DFT results

We ran PBEsol on ordered NbAs₀.₅P₀.₅ (P6̄m2) and found that its product of resistivity and electron mean free path, averaged over directions is 47.72 10⁻¹⁶ Ω m², its resistivity–mean free path product in the basal plane is 63.09 10⁻¹⁶ Ω m², its c-axis resistivity scaling figure of merit (ρ0λ) is 32.09 10⁻¹⁶ Ω m², its Hill-averaged Poisson ratio is 0.245, its longitudinal sound velocity vl (polycrystalline) is 6.763 km/s and its vt (polycrystal) is 3.933 km/s.
We ran PBEsol on ZrNbCN (P3m1) and found that its product of resistivity and electron mean free path, averaged over directions is 21.62 10⁻¹⁶ Ω m², its resistivity–mean free path product in the basal plane is 29.19 10⁻¹⁶ Ω m², its c-axis resistivity scaling figure of merit (ρ0λ) is 14.24 10⁻¹⁶ Ω m², its Hill-averaged Poisson ratio is 0.262, its longitudinal sound velocity vl (polycrystalline) is 8.060 km/s and its vt (polycrystal) is 4.577 km/s.
We ran PBEsol on TiWRuCu intermetallic (P4mm) and found that its product of resistivity and electron mean free path, averaged over directions is 16.33 10⁻¹⁶ Ω m², its resistivity–mean free path product in the basal plane is 12.80 10⁻¹⁶ Ω m², its c-axis resistivity scaling figure of merit (ρ0λ) is 36.28 10⁻¹⁶ Ω m², its Hill-averaged Poisson ratio is 0.314, its longitudinal sound velocity vl (polycrystalline) is 5.502 km/s and its vt (polycrystal) is 2.865 km/s.
We ran PBEsol on titanium tungsten nitride (TiWN) (P3m1) and found that its product of resistivity and electron mean free path, averaged over directions is 10.09 10⁻¹⁶ Ω m², its resistivity–mean free path product in the basal plane is 10.41 10⁻¹⁶ Ω m², its c-axis resistivity scaling figure of merit (ρ0λ) is 9.511 10⁻¹⁶ Ω m², its Hill-averaged Poisson ratio is 0.278, its longitudinal sound velocity vl (polycrystalline) is 6.373 km/s and its vt (polycrystal) is 3.533 km/s.
We ran PBEsol on RhAgCu2 (P4/mmm) and found that its product of resistivity and electron mean free path, averaged over directions is 8.240 10⁻¹⁶ Ω m², its resistivity–mean free path product in the basal plane is 8.276 10⁻¹⁶ Ω m², its c-axis resistivity scaling figure of merit (ρ0λ) is 8.169 10⁻¹⁶ Ω m², its Hill-averaged Poisson ratio is 0.389, its longitudinal sound velocity vl (polycrystalline) is 4.722 km/s and its vt (polycrystal) is 2.010 km/s.
When TiNbRu₂ intermetallic (P4/mmm) is calculated with PBEsol, the product of resistivity and electron mean free path, averaged over directions is 9.860 10⁻¹⁶ Ω m², the resistivity–mean free path product in the basal plane is 9.086 10⁻¹⁶ Ω m², the c-axis resistivity scaling figure of merit (ρ0λ) is 11.88 10⁻¹⁶ Ω m², the Hill-averaged Poisson ratio is 0.334, the longitudinal sound velocity vl (polycrystalline) is 6.171 km/s and the vt (polycrystal) is 3.084 km/s.
When Ni2Si (I4/mmm) (on the lattice of Pt2Si) is calculated with PBEsol, the product of resistivity and electron mean free path, averaged over directions is 9.776 10⁻¹⁶ Ω m², the resistivity–mean free path product in the basal plane is 13.44 10⁻¹⁶ Ω m² and the c-axis resistivity scaling figure of merit (ρ0λ) is 6.327 10⁻¹⁶ Ω m².
We ran r2SCAN on PtAlCu₂ intermetallic (I4̄m2) and found that its product of resistivity and electron mean free path, averaged over directions is 9.134 10⁻¹⁶ Ω m², its resistivity–mean free path product in the basal plane is 11.02 10⁻¹⁶ Ω m², its c-axis resistivity scaling figure of merit (ρ0λ) is 6.805 10⁻¹⁶ Ω m², its Hill-averaged Poisson ratio is 0.362, its longitudinal sound velocity vl (polycrystalline) is 4.805 km/s and its vt (polycrystal) is 2.232 km/s.
When NiCuGa intermetallic (P3m1) is calculated with r2SCAN, the product of resistivity and electron mean free path, averaged over directions is 8.649 10⁻¹⁶ Ω m², the resistivity–mean free path product in the basal plane is 8.573 10⁻¹⁶ Ω m², the c-axis resistivity scaling figure of merit (ρ0λ) is 8.805 10⁻¹⁶ Ω m², the Hill-averaged Poisson ratio is 0.361, the longitudinal sound velocity vl (polycrystalline) is 4.891 km/s and the vt (polycrystal) is 2.281 km/s.
When PdPtSn₂ intermetallic (P3̄m1) is calculated with PBEsol, the product of resistivity and electron mean free path, averaged over directions is 9.864 10⁻¹⁶ Ω m², the resistivity–mean free path product in the basal plane is 8.021 10⁻¹⁶ Ω m², the c-axis resistivity scaling figure of merit (ρ0λ) is 18.26 10⁻¹⁶ Ω m², the Hill-averaged Poisson ratio is 0.364, the longitudinal sound velocity vl (polycrystalline) is 4.068 km/s and the vt (polycrystal) is 1.881 km/s.
We ran PBEsol on ordered Hf₀.₅Zr₀.₅N (P6̄m2) and found that its product of resistivity and electron mean free path, averaged over directions is 13.31 10⁻¹⁶ Ω m², its resistivity–mean free path product in the basal plane is 27.78 10⁻¹⁶ Ω m², its c-axis resistivity scaling figure of merit (ρ0λ) is 6.519 10⁻¹⁶ Ω m², its Hill-averaged Poisson ratio is 0.249, its longitudinal sound velocity vl (polycrystalline) is 6.779 km/s and its vt (polycrystal) is 3.919 km/s.
When NbMo₂ intermetallic (I4/mmm) is calculated with r2SCAN, the product of resistivity and electron mean free path, averaged over directions is 8.579 10⁻¹⁶ Ω m², the resistivity–mean free path product in the basal plane is 8.054 10⁻¹⁶ Ω m², the c-axis resistivity scaling figure of merit (ρ0λ) is 9.863 10⁻¹⁶ Ω m², the Hill-averaged Poisson ratio is 0.314, the longitudinal sound velocity vl (polycrystalline) is 6.247 km/s and the vt (polycrystal) is 3.256 km/s.